First-principles data

Task: estimate the r²SCAN+D3(BJ) result for tin(IV) sulfide (SnS2) [R-3m] ((10-10)-plane biaxial strain: +1%) (remark: doubtful).
Answer: directionally averaged hole effective mass (harmonic mean) 1.393 m0

Task: estimate the MS1 result for AgCuAl2S4 [I-42m] ((001)-plane biaxial strain: +0.5%).
Answer: directionally averaged hole effective mass (harmonic mean) 0.794 m0

Task: estimate the r²SCAN+D3(BJ) result for C5H3ClN2O2 [P1] (at 4 GPa).
Answer: directionally averaged hole effective mass (harmonic mean) 4.430 m0 and median energy of optical excitations 6.356 eV

Task: estimate the LMBJ result for S2As2O9 [P21/c] (at 0.5 GPa) (remark: doubtful).
Answer: directionally averaged hole effective mass (harmonic mean) 2.622 m0

Q: What does LDA give for LiNbO3-type lithium tantalate (remark: doubtful)?
A: The directionally averaged hole effective mass (harmonic mean) is 1.828 m0.

Q: What does LDA give for SrAg2Te2 [I4/mmm]?
A: The directionally averaged hole effective mass (harmonic mean) is 0.427 m0.

Q: What does HSE give for PbReF6 [R-3m] (remark: doubtful)?
A: The directionally averaged hole effective mass (harmonic mean) is 3.027 m0.

Task: estimate the r²SCAN result for BeSc2SiN4 [I-42m].
Answer: directionally averaged hole effective mass (harmonic mean) 1.826 m0, isotropic shear modulus μ (Hill approximation) 50.58 GPa, modulus of elasticity (Hill average) 137.8 GPa, elastic modulus C11 209.5 GPa and elastic modulus C12 142.7 GPa

Q: What does r²SCAN give for Al2Ga2S5Se [C2] ((001)-plane biaxial strain: -1.5%)?
A: The directionally averaged hole effective mass (harmonic mean) is 0.638 m0, the strain energy E_s is 5.730 meV/atom and the mean in-plane stress (negative in compression) is -3.368 GPa.

Q: What does GGA-PBEsol give for ZnPb4SSe4 [I4/m]?
A: The directionally averaged hole effective mass (harmonic mean) is 0.228 m0.

Task: estimate the r²SCAN result for Li4CuBr5 [R3m] (+1% strain applied along the [11-20] axis).
Answer: directionally averaged hole effective mass (harmonic mean) 1.305 m0, strain energy E_s 0.104 meV/atom and applied uniaxial stress (σ > 0 for tension) 0.266 GPa

Task: estimate the GGA-PBEsol result for PtSiS [Pca21].
Answer: directionally averaged hole effective mass (harmonic mean) 0.389 m0

Task: estimate the HLE17 result for Cs6TaNbSe8 [P-43m] (on the lattice of Cs6TaNbPo8).
Answer: directionally averaged hole effective mass (harmonic mean) 3.296 m0

Q: What does GGA-PBEsol give for Ca6HfS8 [Fm-3m] (-1.5% strain applied along the [111] axis)?
A: The directionally averaged hole effective mass (harmonic mean) is 0.599 m0, the strain energy E_s is 1.330 meV/atom and the applied uniaxial stress (σ > 0 for tension) is -1.135 GPa.

Q: What does r²SCAN+D3(BJ) give for C5FeO5 [C2/c] (under 8 GPa pressure) (remark: doubtful)?
A: The directionally averaged hole effective mass (harmonic mean) is 2.956 m0.

Task: estimate the r²SCAN+D3(BJ) result for C6Cl2N4S2 [P21/c] (remark: doubtful).
Answer: directionally averaged hole effective mass (harmonic mean) 4.431 m0

Task: estimate the r²SCAN+rVV10 result for K5AgO2Se [P4/mmm] (+2% strain applied along the [001] axis) (remark: doubtful).
Answer: directionally averaged hole effective mass (harmonic mean) 2.323 m0

Task: estimate the r²SCAN+D4 result for C4H10N2O2 [Pnma] ((100)-plane biaxial strain: +1.6%).
Answer: directionally averaged hole effective mass (harmonic mean) 3.350 m0, strain energy E_s 0.670 meV/atom and mean in-plane stress (negative in compression) 0.740 GPa

Q: What does r²SCAN give for Li2InBiCl6 [R-3]?
A: The directionally averaged hole effective mass (harmonic mean) is 0.760 m0.

Q: What does LAK give for monoclinic Ba2BiSbO6?
A: The directionally averaged hole effective mass (harmonic mean) is 0.790 m0.

Q: What does mBJ give for gamma-germanium(IV) nitride ((110)-plane biaxial strain: -0.8%) (remark: doubtful)?
A: The directionally averaged hole effective mass (harmonic mean) is 0.987 m0.

Task: estimate the SG4 result for chalcopyrite AGS [I-42d] (under biaxial strain of +1.6% in the (100) plane, other dimensions fixed).
Answer: directionally averaged hole effective mass (harmonic mean) 0.406 m0

Q: What does GGA-PBEsol give for CsLi2Cl3 [P-4m2] (remark: doubtful)?
A: The directionally averaged hole effective mass (harmonic mean) is 1.849 m0.

Task: estimate the rev-vdW-DF2 result for PN2Cl5 [P1] (remark: doubtful).
Answer: directionally averaged hole effective mass (harmonic mean) 5.008 m0

Q: What does rVV10 give for SiH3F2NOS [P-1] (under 0.5 GPa pressure) (remark: doubtful)?
A: The directionally averaged hole effective mass (harmonic mean) is 5.115 m0.

Q: What does GLLB-SC give for NaAg2AlF6 [Fm-3m] (under 1.5 GPa pressure) (remark: doubtful)?
A: The directionally averaged hole effective mass (harmonic mean) is 2.171 m0.

Q: What does TASK give for Ge4SSe2Te [Pm]?
A: The directionally averaged hole effective mass (harmonic mean) is 0.320 m0.

Q: What does r²SCAN give for silicon disulfide (SiS2) [C2221] (remark: doubtful)?
A: The directionally averaged hole effective mass (harmonic mean) is 1.997 m0.

Q: What does rVV10 give for C2H10N2O5 [P21212] ((100)-plane biaxial strain: +1.6%)?
A: The directionally averaged hole effective mass (harmonic mean) is 4.409 m0, the strain energy E_s is 0.717 meV/atom and the mean in-plane stress (negative in compression) is 0.877 GPa.

Task: estimate the r²SCAN result for In3Al4P4As3 [R3m] (under 4.5 GPa pressure).
Answer: directionally averaged hole effective mass (harmonic mean) 0.286 m0

Q: What does MS-B86bl give for CaSc2Te4 [I422]?
A: The directionally averaged hole effective mass (harmonic mean) is 0.687 m0.

Task: estimate the LDA result for BaSrLi2P2 [P-3m1].
Answer: directionally averaged hole effective mass (harmonic mean) 0.214 m0, isotropic shear modulus μ (Hill approximation) 37.06 GPa, modulus of elasticity (Hill average) 89.20 GPa, elastic modulus C11 107.0 GPa and elastic modulus C12 21.23 GPa